Calculations on RhNi2Al3 [P4/mmm] with DFT (PBEsol) (remark: without LO-TO splitting) yield a highest-frequency Γ mode without LO–TO splitting of 377 cm-1. With vdW-DF, we obtain for CrB-type ScSi a DOS within ~0.4 eV of E$_F$ of 0.549 states/eV per atom. With r2SCAN meta-GGA, we obtain for monoclinic GaAl$_3$InSb$_5$ [Cm] a density ρ of 4.768 g/cc, a mean nearest-neighbour distance of 2.683 Å, a unit-cell parameter a of 22.96 Å, a b-axis lattice constant of 4.418 Å, a unit-cell edge length c of 6.238 Å and a ∠(a, c) of the conventional cell of 105.7 deg. Calculations on the (10-10) surface of InSbSe2 [R-3m] (12.0 Å film) with DFT-LDA yield an IP of 4.78 eV. Calculations on La4ZnCd2HgSi4 [C2] with PET-MAD-S 1.6 (machine-learned potential) yield a formation energy of -0.61 eV atom⁻¹. Calculations on tetragonal InAu$_4$Sc$_5$(101) [P4/mmm] (13.2 Å thick layer) with HISS yield a DOS within ~0.2 eV of E$_F$ of 0.337 states/eV per atom. With DFT (PBEsol), we obtain for monoclinic Al$_2$Cu$_4$Ni(010) [Cm] (3.6 Å thick layer) (remark: doubtful) a DOS within ~0.2 eV of E$_F$ of 0.543 states/eV per atom. With HISS, we obtain for cubic AlLa$_3$O [Pm$\bar{3}$m] a DOS within ~0.4 eV of E$_F$ of 0.474 states/eV per atom. Calculations on monoclinic In$_2$Cu$_2$Sr$_2$Se$_3$S$_3$ [Cm] with r2SCAN meta-GGA yield an average S nearest-neighbor distance of 2.324 Å and an average Se nearest-neighbor distance of 2.494 Å. Calculations on triclinic Y$_6$S$_3$Te$_2$Se$_4$ [P1] with r2SCAN+D3(BJ) yield a mean Te–neighbor distance (3 nearest neighbors) of 3.033 Å. With DFT (PBEsol), we obtain for a neutral Se vacancy (site 2 of 2) in Sc4GeSe3 [I4/mmm] (32-atom cell, from the pure elements) a formation enthalpy of 3.95 eV. With rVV10, we obtain for monoclinic PtSn$_2$S$_5$Se [Cm] (remark: without LO-TO splitting) a highest-frequency Γ mode without LO–TO splitting of 305 cm-1. Calculations on a sheet of RhSbSe4 [C2/m] (1 layer) with HSE06+D3 yield a calculated electronic band gap of 1.33 eV. With SevenNet-l3i5 (machine-learned potential), we obtain for the (100) surface of GaB2P3 [Imm2] (5.1 Å film) a surface formation energy of 0.95 J/m^2. Calculations on a neutral Pt vacancy in Pt2Pd8Bi [P-1] (33-atom cell, from the pure elements) with MS-PBEl (remark: doubtful: it includes the strain energy of another functional's geometry) yield a formation enthalpy of 1.47 eV. Calculations on substitutional chlorine on the selenium site (next to 2 Cd and 2 Hg) in monoclinic HgCd$_2$Se$_2$Te [Cm] (1/12 substitution) with DFT (PBEsol) yield a calculated highest occupied to lowest unoccupied eigenvalue gap of 0.000 eV. With DFT (PBEsol), we obtain for a neutral copper interstitial defect in monoclinic Ge$_5$Si [C2] (supercell of 48 atoms, under silicon-rich conditions) a formation enthalpy of 0.77 eV. Calculations on Cu substituting for Ni in Zr3Ni [Cmcm] (1 in 6) with HSE06 hybrid DFT yield a DOS within ~0.4 eV of E$_F$ of 0.820 states/eV per atom. With HSE06 hybrid DFT, we obtain for neutral palladium on the bismuth site (11-fold site) in triclinic Bi$_2$Pd$_5$ [P$\bar{1}$] (supercell of 28 atoms, under bismuth-rich conditions) (remark: doubtful: it includes the strain energy of another functional's geometry) a formation enthalpy of 2.05 eV. Calculations on a neutral manganese vacancy defect in orthorhombic Al$_2$Mn [Fddd] (24-atom host supercell) with HSE12 yield a DOS within ~0.4 eV of E$_F$ of 0.403 states/eV per atom, a spin polarisation in the vicinity of the Fermi level of -34.42 %, a net magnetic moment of the simulation cell (spin only) of 21.41 Bohr magnetons and a largest on-site spin moment of 3.797 Bohr magnetons. With HSE06 hybrid DFT, we obtain for Bi substituting for Sn in GeSi3C3Sn [Pm] (1 in 4) (remark: doubtful: it includes the strain energy of another functional's geometry) a ΔE$_{sub}$ of 1.61 eV. With HSE06 hybrid DFT, we obtain for a neutral rhodium vacancy defect (5-fold site) in tetragonal Rh$_2$LaP$_2$ [I4/mmm] (30-atom host supercell) a DOS within ~0.4 eV of E$_F$ of 0.317 states/eV per atom. Calculations on neutral tungsten on the tellurium site in hexagonal ordered WSe$_{1.5}$Te$_{0.5}$ [P$\bar{6}$m2] (48-atom supercell, referenced to the pure elements) with rVV10 yield a formation enthalpy of 4.00 eV. Calculations on rhombohedral Cu$_3$AgCo [R3m] with DFT (PBEsol) yield a unit-cell parameter a of 2.601 Å and a unit-cell edge length c of 31.62 Å.